Computed values

non-crystalline SiO2 with 4.1 surface OH groups per square nanometer, thiophene adsorbed, 1.45 nm² cell, gas at 10 Pa
functional: transition-state theory on ωB97M-V//r2SCAN+rVV10
remark: not checked against measurements; one patch of a glass that a learned potential made; the reference surface relaxed to a lower form; the slab has a lower form
log10 of the equilibrium fractional coverage by the intact molecule at 250 °C, ignoring reactions: -5.7

MoCp(CO)(NO) adsorbed on Mo(110)
functional: r2SCAN+rVV10//rev-vdW-DF2
remark: the same calculation in rev-vdW-DF2 missed its lab check
E_form (ref. Mo(s), CH4(g), H2O(g), NH3(g), H2(g)): 5.64 eV

gaseous CCl2Br2⁺, doublet, rearranged, cation of: dibromodichloromethane
functional: ωB97X-D3(BJ)
remark: the ion is at best metastable
zero-point energy E_ZP: 0.235 eV
harmonic wavenumber of the lowest-frequency vibration: 159 cm^-1
highest harmonic frequency ω_max: 929 cm^-1

a-InGaZnO4 at a low density of 4.75 g/cm³, H atom (of a hydroxyl; nearest O at 1.002 and 1.61 Å; its O has Ga at 1.96 Å (which has 3 O), Ga at 2.17 Å (5 O), In at 2.22 Å (5 O)) at an O vacancy holding two H (charge +2; as one H on metal and a hydroxyl; the missing O was bonded to 1 Ga and 2 Zn; nearest metals Ga at 1.8 Å, Zn at 2.5 Å, Zn at 2.8 Å, In at 3.1 Å and Ga at 3.7 Å)
functional: r²SCAN
remark: such values missed their lab check, which had only other elements; a learned potential made the glass
²H NMR quadrupolar coupling parameter C_Q: 0.186 MHz
asymmetry η_Q of the quadrupole coupling tensor: 0.02

gas-phase formation of AlH(NH2NH)(CH3) and CH4 from AlH(CH3)2 and N2H4 by protonolysis
functional: r2SCAN-D4//ωB97X-D3(BJ)
H(products) − H(reactants) at 298 K: -112.3 kJ/mol

cleavage of chlorine from surface-bound AlBrCl, with AlBr and Cl both staying adsorbed, on Al3Ta(110) terminated by aluminum
functional: rev-vdW-DF2
remark: this method missed its lab check
energy barrier for the surface reaction from the adsorbed initial state: 0.51 eV

SrAu2Si2 in I4/mmm, r2SCAN structure
functional: LAK
G/A (ballistic) across (001): 0.567 ×10¹⁵ S/m²
G/A (ballistic) across (100): 0.509 ×10¹⁵ S/m²
G/A (ballistic) across (110): 0.488 ×10¹⁵ S/m²
G/A (ballistic) across (101): 0.513 ×10¹⁵ S/m²
G/A (ballistic) across (111): 0.494 ×10¹⁵ S/m²

gas-phase reaction In(dmae)3 → In(dmae)2 + dmae, dmae: 2-dimethylaminoethoxo
functional: a collision-limit estimate on r2SCAN-D4//PBE0-D3(BJ)
remark: not checked against measurements
log10 of an upper bound on the high-pressure rate constant in s⁻¹ at 200 °C: -11.1
log10 of an upper bound on the high-pressure rate constant in s⁻¹ at 300 °C: -5.4
log10 of an upper bound on the high-pressure rate constant in s⁻¹ at 400 °C: -1.3

gaseous CrO2Cl2, name: dichlorodioxochromium
functional: r2SCAN-D4//ωB97X-D3(BJ)
remark: not checked against measurements; the double hybrid and the other functionals disagree
IE_v: 11.73 eV
adiabatic IE with rearrangement upon ionization: 11.72 eV
VEA: 2.95 eV
adiabatic electron affinity EA_ad: 3.53 eV
anion vertical electron detachment energy (VEDE): 3.80 eV

F-terminated rutile SnO2(110) with terminal and bridging fluorine densities of 4.7 and 4.7 nm⁻², respectively, etch step *SnF + HCl(g) → *SnF-Cl + H (on 1 F) (HCl splitting its H-Cl bond), 1.29 nm² cell
functional: RPBE//r2SCAN+rVV10
remark: not checked against measurements; other bonds change too; sensitive to the slab's thickness; the product isn't quite the equation's
reverse activation energy: 0.48 eV

gas-phase ligand-exchange reaction TiCl4 + BH3 → TiHCl3 + BH2Cl
functional: collision-limit rate theory on ωB97M-V//ωB97X-D3(BJ)
remark: not checked against measurements; no saddle was found, and the real rate may be far lower
log10 of an upper limit on the reaction probability per collision at 100 °C in the high-pressure limit: -7.2
log10 of an upper limit on the reaction probability per collision at 200 °C in the high-pressure limit: -5.4
log10 of an upper limit on the reaction probability per collision at 300 °C in the high-pressure limit: -4.2
log10 of an upper limit on the reaction probability per collision at 400 °C in the high-pressure limit: -3.4

reaction cyclo[CH(SiCl3)CHCHCHCH]* → cyclo[CH(SiCl2)CHCHCHCH]* + Cl* on Si-terminated hexagonal MoSi2(10-11)
functional: rev-vdW-DF2
remark: not checked against measurements
reaction energy E_rxn, non-interacting separate adsorbates: -1.04 eV